crystal & case & functional & remark & enthalpy at 298 K with respect to the infinitely separated reactants [kJ mol⁻¹] \\
\hline
MoOCl$_4$···Si(OCH$_3$)(OSiH$_3$)$_3$ precursor complex for gas-phase conversion to MoO(OSi(OSiH$_3$)$_3$)Cl$_3$ and CH$_3$Cl & singlet; second reactant: a molecular model of a methoxy group; surface modeled: silica & PW6B95-D3(BJ)//ωB97X-D3(BJ) & not checked against measurements & -68.6 \\
reactant-side complex (gas-phase silylation, CuCl + Si$_2$Cl$_6$ → Cu(SiCl$_3$) + SiCl$_4$) & singlet & ωB97M-V//ωB97X-D3(BJ) & not checked against measurements & -76.3 \\
pre-reactive complex of the abstraction HfI$_4$ + CH$_3$ → HfI$_3$ + CH$_3$I in the gas phase & doublet & PBE0-D3(BJ)//ωB97X-D3(BJ) & not checked against measurements; strong spin-orbit coupling is left out & -17.5 \\
reactant-side complex (gas-phase protolysis, ZrF$_4$ + N$_2$H$_4$ → Zr(NH$_2$NH)F$_3$ + HF) & singlet & PBE0-D3(BJ)//ωB97X-D3(BJ) & not checked against measurements & -95.6 \\